DFT results

Within DFT (r2SCAN), Fe9 Hf2 Zr1 in R$\bar{3}$m is found to have an average vacancy-set energy of 2.59 eV.